DFT results

PBEsol on HSE06 geometries gives a Ga dangling bond (backed by two As and one O) (charge +1; 0.8 Å into the In0.5Ga0.5As from the interface; nearest its centre are Ga at 0.0 Å, O at 1.8 Å and As at 2.4 Å) in a stack of Al₂O₃ on the cation-terminated (001) face of In₀.₅Ga₀.₅As (remark: atoms' shifts narrowly missed their lab check; one small model of the interface; the alloy is an ordered stand-in) an initial-state Ga 2p BE with the defect minus that without it, for one atom 3.6 Å from the defect center of 0.27 eV, an initial-state In 3d BE with the defect minus that without it, for one atom 3.8 Å from the defect center of 0.29 eV, an initial-state O 1s BE with the defect minus that without it, for one atom 3.8 Å from the defect center of 0.24 eV, an initial-state As 3d BE with the defect minus that without it, for one atom 4.0 Å from the defect center of 0.21 eV, an initial-state O 1s BE with the defect minus that without it, for one atom 4.0 Å from the defect center of 0.18 eV and an initial-state O 1s BE with the defect minus that without it, for one atom 4.1 Å from the defect center of 0.18 eV.